Calculated properties

1. hydrogenated amorphous silicon carbonitride (SiCN:H) with 39% H (modelled as Si36N22C28H54), reaction Si-H + NH3 → Si-NH2 + H2 of one molecule with one Si-H bond, at one 1.49 Å bond picked as typical, with the attacked Si bonded to 2 H and 2 C, and the leaving H to 1 Si: r2SCAN+rVV10 (remark: not checked against measurements; the glass is a bond-switching model; includes a lasting rearrangement of the glass) energy of the molecule beside the bond before it reacts (relative to the free gas and the empty glass) -0.23 eV
2. amorphous InGaZnO4, Zn atom (bonded to 4 O; 3.94 Å from the defect) at interstitial H (charge -1; as a hydroxyl; nearest metals Zn at 2.4 Å, Ga at 2.5 Å, Ga at 2.7 Å, Zn at 2.9 Å and Zn at 2.9 Å): HSE06 on r2SCAN geometries (remark: such values missed their lab check; a learned potential made the glass; it may ionize in a larger cell; metals trap two of the electrons, and in HSE06 such forms are almost never as stable as charge +1) quadrupole coupling C_Q of ⁶⁷Zn 21.0 MHz
3. tetragonal (P42/nmc) Hf0.5Zr0.5O2 with Gd on 6.25% of the cation sites and compensating vacancies on 1.56% of the O sites, clamped to the polar phase's (111) plane at -2% biaxial strain, in its own lowest orientation, one quasi-random Hf15Zr15Gd2O63 cell: DFT-LDA (remark: not checked against measurements; the tetragonal cell is distorted, and is tetragonal only on average) shortest edge of the pseudocubic cell 5.039 Å, middle edge of the pseudocubic cell 5.064 Å, longest edge of the pseudocubic cell 5.128 Å
4. amorphous In-Ga-Zn oxide (In:Ga:Zn = 5:1:6), O atom (bonded to 2 In and 2 Zn; 3.47 Å from the defect) at interstitial H (charge -1; as H on metal; nearest metals Zn at 1.7 Å, Zn at 1.8 Å, In at 2.6 Å, In at 2.9 Å and Ga at 3.0 Å): HSE06 on r2SCAN geometries (remark: such values missed their lab check; a learned potential made the glass; usually not the lowest form at this charge) quadrupole coupling C_Q of ¹⁷O -1.40 MHz